Q: What does GGA-PBE give for a Zn-on-Ga substitution in CuPt-ordered GaAlAs2 (1 in every 7 substituted)?
A: The substitution energy is 0.84 eV.

Q: What does DFT-LDA give for the (100) surface of Ni2B (I4/mcm) (7.5 Å film)?
A: The work function is 4.71 eV.